First-principles data

BP (F-43m) with a substitutional cadmium concentration of 2.7×10²¹ cm⁻³ (6.25% of the boron sublattice), periodic array of neutral dopants, at the undoped r2SCAN lattice, site symmetry -43m | r2SCAN (remark: not checked against measurements) | mean nearest-neighbour distance of cadmium: 2.303 Å | distance of Cd from the ideal lattice position: 0.00 Å | mean bond distance between the atom to be replaced and its first neighbours in the perfect host crystal: 1.964 Å
AlAs (F-43m) with Cd on 1.56% of the Al sites (3.4×10²⁰ cm⁻³), periodic array of neutral dopants, at the undoped r2SCAN lattice, site symmetry -43m | r2SCAN (remark: not checked against measurements) | mean nearest-neighbour distance of cadmium: 2.598 Å | distance of Cd from the ideal lattice position: 0.00 Å | mean bond distance between the atom to be replaced and its first neighbours in the perfect host crystal: 2.459 Å